Calculations on cubic Co4InO8(001) surface (F-43m, cubic) (4.1 Å film) with HSE (remark: doubtful: it includes the strain energy of another functional's geometry) yield a surface energy of 0.63 J m⁻².

With HSE, we obtain for monoclinic ordered RbKAgAs0.5P0.5 (Pm, monoclinic) a theoretical band gap Eg of 1.82 eV.

With HSE12s, we obtain for Si_{Mo} in Mo (1 in 32) a mean density of states in a window of roughly ±0.4 eV centred on EF of 0.450 states/eV per atom.

With HSE, we obtain for Au_{Cu} (next to 2 Al, 8 Cu and 2 Ni) in tetragonal NiCu6Al (P4/mmm, tetragonal) (1 in 24) (remark: doubtful: it includes the strain energy of another functional's geometry) an energy of substitution of -0.15 eV.

With rMS-RPBEl, we obtain for orthorhombic Zr2IrPtSi2 (Pmn21, orthorhombic) a mean density of states in a window of roughly ±0.4 eV centred on EF of 0.474 states/eV per atom.

Calculations on monoclinic ordered InSbS1.5Te1.5 (Pm, monoclinic) with r2SCAN+rVV10 yield a mean density of states in a window of roughly ±0.2 eV centred on EF of 0.195 states/eV per atom.

Calculations on Ag_{Hf} in orthorhombic HfCoSi (Pnma, orthorhombic) (1 in 8) with r2SCAN+SOC (remark: doubtful: it includes the strain energy of another functional's geometry) yield an energy of substitution of 2.85 eV.

With LDA, we obtain for Sb_{Al}^0 (next to 1 As and 3 P) in rhombohedral ordered AlP0.25As0.25Sb0.5 (R3m, rhombohedral) (32-atom cell) a total magnetic moment per cell of 0.000 Bohr magnetons and a max. atomic spin moment ms of 0.000 Bohr magnetons.

With SevenNet-0 (machine-learned potential), we obtain for As substituting for Se in AuGaSe2 (P42/m) (1 in 16) an energy of substitution of 0.62 eV.

Calculations on triclinic CsPbInBr5Cl (P1, triclinic) with GGA-PBEsol yield a ΔE_mix vs. P312 CsPbInCl6 and P312 CsPbInBr6 of -0.318 meV atom⁻¹.

Calculations on trigonal ScAu2AgGa2 (P-3m1, trigonal) with HSE yield a mean density of states in a window of roughly ±0.4 eV centred on EF of 0.380 states/eV per atom.

With GGA-PBEsol, we obtain for monoclinic Ir2Cu2SO5 (Cm, monoclinic) (remark: doubtful: the cell and its end members may not have kept one structure) a ΔE_mix vs. C2/m IrCuO3 and C2/m IrCuS3 of 42.73 meV atom⁻¹.